## OsBa<sub>3</sub>N<sub>3</sub> in P6<sub>3</sub>/m
Meep, on r2SCAN with the gap of HSE06 results
wire grid polarizer contrast ratio at 193 nm: 23.9 dB
WGP transmission T (λ = 193 nm): 31 %